Simulation summary

crystal & system & method & remark & IAO-derived charge of the germanium center [e] & IAO partial charge of the leaving germanium atom [e] \\
\hline
second transition state in the aqueous cleavage of the Ge-Ge bond of GeH3-GeH3 (a cluster model of germanium) by OH⁻ with N(CH3)4⁺ & 3 further explicit waters, etchant at 1 mol/L, its parts already together, direct path with no adduct; at this point: H transfer & ωB97M-V/SMD//B3LYP-D4 & a structure keeps a stray imaginary mode & 0.78 & -0.06 \\